Computed values

V-In-Sn compound V$_2$InSn$_2$ in #64
functional: r2SCAN
ΔH$_f$: -0.04 eV per atom

GaSb$_3$(PO$_4$)$_6$ in #146
functional: r2SCAN
ΔH$_f$: -2.09 eV per atom

GdBi3O4Cl4 in Pmm2
functional: r2SCAN+rVV10
ΔH$_f$: -2.00 eV per atom

francium osmium oxide (Fr$_3$Os$_2$O$_8$) in #166
functional: r2SCAN
ΔH$_f$: -1.45 eV per atom

Mg-Hf-Rh compound Mg$_2$HfRh$_3$ in #164
functional: r2SCAN
ΔH$_f$: -0.80 eV per atom

strontium calcium titanium oxide (Sr$_7$CaTi$_8$O$_{24}$) in #221
functional: r2SCAN
ΔH$_f$: -3.44 eV per atom

C$_{18}$H$_{32}$CuN$_2$O$_8$P$_2$ in #2
functional: r2SCAN+rVV10
ΔH$_f$: -0.47 eV per atom

Li-Pb compound Li$_7$Pb$_2$ in #164
functional: r2SCAN
ΔH$_f$: -0.38 eV per atom

NaCrSnF6 in P-31c
functional: r2SCAN+U
ΔH$_f$: -2.82 eV per atom

Ca-Ga-Al compound Ca$_2$Ga$_2$Al in #12
functional: r2SCAN
ΔH$_f$: -0.51 eV per atom

La-Al compound La$_8$Al in #139
functional: r2SCAN
ΔH$_f$: -0.05 eV per atom

chromium hafnium tin oxide (CrHfSnO$_6$) in #163
functional: r2SCAN+U
ΔH$_f$: -2.50 eV per atom

titanium iridium nitride (Ti$_3$IrN) in #63
functional: r2SCAN
ΔH$_f$: -1.30 eV per atom

hafnium cobalt silicide (Hf$_3$CoSi$_3$) in #12
functional: r2SCAN
ΔH$_f$: -0.84 eV per atom

Rb3Tb2YO6 in C2/m
functional: r2SCAN
ΔH$_f$: -2.95 eV per atom

potassium sodium manganese bromide (KNaMnBr$_4$) in #11
functional: r2SCAN+U+rVV10
ΔH$_f$: -1.57 eV per atom